Computed values

rev-vdW-DF2 run on otherwise H-passivated Si(001)-(2×1) surface, band of the rock of SiH3 bonded to Si (mixed with the motion of the slab's own bonds; Si-Cl stretch of Cl bonded to Si; 2 modes per cell) at the reacting site after the step SiH3Cl(g) → SiH3* + Cl* (at the two atoms of one dimer (bare Si and bare Si)), 2.4 nm² cell (remark: the product may have lower forms) finished: intensity-weighted mean harmonic frequency = 508 cm^-1
r2SCAN+rVV10 run on (10-10) surface of GaN, capped with one F per top-layer Ga and one H per top-layer N, after removal of 4.1 N per nm² with 3 F put in place of each, 0.99 nm² cell finished: Bader charge before modification (mean), lifted surface Ga bonded to 2 added F = 1.80 e, post-modification mean Bader charge, lifted surface Ga bonded to 2 added F = 2.06 e, ⟨d(Ga–N)⟩ before modification (unbroken back bonds, lifted surface Ga bound to 2 added F) = 1.939 Å, mean intact Ga–N back-bond length after modification for a raised surface Ga atom bound to 2 added F = 1.968 Å
r2SCAN+rVV10 run on a free-standing (001) film of 6 cation layers cut from monoclinic (P21/c) Hf0.5Zr0.5O2, Hf and Zr in alternate planes, 2×1 cell, bare, doped with 2 In for Hf and 1 O vacancy per 53 Å² cell, dopants in the outermost cation layer at the face with the lower vacuum level before doping (remark: not checked against measurements) finished: solution energy per In from bixbyite-type (C-type) In2O3, precipitating monoclinic HfO2 = 0.000 eV per In, dopant-induced change in the vacuum energy difference across the slab (surface with higher E_vac before doping minus the opposite surface) = 0.06 eV
RPBE on rescaled PBEsol geometries run on platinum (Pt) (space group Fm-3m), large two-dimensional adatom island on the (111) face, unreconstructed, Wulff shape at 0 K from the A step (close-packed, with a square microfacet), the B step (close-packed, with a triangular microfacet) and the open step along [11-2] (remark: the same calculation in r2SCAN+rVV10 missed its lab check) finished: island aspect ratio (maximum width/minimum width) = 1.15, fraction of the island perimeter made up of A steps = 14 %, fraction of the island perimeter occupied by B steps = 86 %, ratio of total open [11-2] step length to island perimeter, L_open/L_tot = 0.0 %